Simulation summary

| Formula | Symmetry | System | Method | Remark | Result |
|---|---|---|---|---|---|
| aluminum tantalum selenide AlTaSe4 | P2/m | - | r2SCAN+D3(BJ) | - | mean atomic volume 23 Å³ per atom |
| In8Al intermetallic | - | (100) film, ≈10 Å thick, In → Cd substitution at the outermost In sites | optB88-vdW | doubtful | WF 3.8 eV |
| vanadium manganese silicide V5Mn6Si | Cmmm | (010) face, 12.0 Å thin film | r²SCAN | doubtful | computed energy gap 0.0 eV |
| rubidium palladium hydride Rb2PdH4 | P4_2/mnm | - | PBEsol+DMFT | - | largest persistent d-electron local moment in the paramagnet 0.023 μB; largest instantaneous d-shell magnetic moment 0.660 μB |
| tungsten molybdenum oxide WMo2O6 | P4_2/mnm | (001) face, 8.1 Å thin film | r2SCAN+rVV10 | - | near-Fermi-level density of states (DOS, window half-width ≈ 0.2 eV) 0.347 states/eV per atom |
| Sc3In7 intermetallic | P-1 | Zr-on-Sc substitution (next to 10 In and 2 Sc), 1-in-9 replacement | WC | doubtful: it includes the strain energy of another functional's geometry | ΔE_sub 0.2 eV |
| Pt3NiCuAl7 intermetallic | Amm2 | neutral Al vacancy (site 3 of 5), 24-atom supercell | r²SCAN | - | average outward displacement of the defect's nearest neighbors -0.077 Å; maximum change in position of a host atom 0.107 Å |
| TiNbMo4Ru2 intermetallic | R-3m | - | HISS | - | near-Fermi-level density of states (DOS, window half-width ≈ 0.2 eV) 0.706 states/eV per atom |
| Fe | - | (0001) film, about 8 Å thick, with Ni for the outermost Fe | r²SCAN | - | total magnetic moment per atom 1.7 μB per atom |
| Hf8C2N3 | C2/m | neutral C vacancy, 26-atom supercell | r2SCAN+SOC | - | near-Fermi-level density of states (DOS, window half-width ≈ 0.4 eV) 0.445 states/eV per atom |
| CaY2Pd intermetallic | P4/mmm | neutral Pd vacancy, 32-atom supercell, referenced to the pure elements | PET-MAD-S 1.6 (machine-learned potential) | - | formation energy E_f 2.3 eV |
| magnesium cadmium zinc oxide Mg4CdZnO6 | C2/m | - | revPBE0 | - | computed largest Eg near the Fermi energy 4.963 eV; computed energy gap between occupied and unoccupied states 4.963 eV |
| Al5GaN5P | Cm | - | DD-r2SCANH | - | computed largest Eg near the Fermi energy 2.018 eV; computed energy gap between occupied and unoccupied states 2.018 eV |
| LaNi6Cu6 intermetallic | C2/m | - | GGA-PBEsol | - | near-Fermi-level density of states (DOS, window half-width ≈ 0.4 eV) 0.836 states/eV per atom |
| Ti3CuAl2 intermetallic | P2/m | (001) face, 6.8 Å thin film | HSE06 | doubtful: it includes the strain energy of another functional's geometry | surface energy per unit area 1.9 J m-2 |
| Na2ZnPH | P21/m | (100) surface, 6.0 Å film | LDA | doubtful: it includes the strain energy of another functional's geometry | surface energy per unit area 0.4 J m-2 |
| Ta4Nb4Mo intermetallic | I4/mmm | (110) face, 13.8 Å thin film | GGA-PBEsol | - | near-Fermi-level density of states (DOS, window half-width ≈ 0.2 eV) 1.212 states/eV per atom |
| MgZn6S3Te4 | Cm | As substituting for Te (site 3 of 4), 1 in 12 | r2SCAN+D3(BJ) | doubtful | M_tot per cell 0.250 μB; largest local spin magnetic moment μ_spin 0.051 μB |
| half-Heusler RuZrSb | - | - | TM | - | near-Fermi-level density of states (DOS, window half-width ≈ 0.2 eV) 1.381 states/eV per atom; mean Fermi speed 2.736 10⁵ m/s |
| GaCu2BSeS3 | Cc | - | r²SCAN | - | calculated density 4.654 g/cc; mean distance to the closest neighbouring atom 2.082 Å; cell parameter a 10.04 Å; b-axis length 7.374 Å; lattice parameter c 7.381 Å; conventional-cell β 90.61 ° |
| PtHfSe3Te | Cm | - | r2SCAN+D3(BJ) | - | average layer spacing d_avg 6.346 Å |
| high-pressure cubic PdF2 | - | Sb-on-Pd substitution, 1-in-8 replacement | r2SCAN+rVV10 | - | near-Fermi-level density of states (DOS, window half-width ≈ 0.4 eV) 0.478 states/eV per atom |
| Ag6SiSO8 | I41/amd | - | rSCAN | - | computed largest Eg near the Fermi energy 1.027 eV; computed energy gap between occupied and unoccupied states 0.078 eV |
| MgAg2Cu intermetallic | - | (100) film, approximately 10 Å in thickness, {110}-oriented in the parent tetragonal frame, gold in place of the outermost silver | mBEEF | - | near-Fermi-level density of states (DOS, window half-width ≈ 0.2 eV) 0.329 states/eV per atom |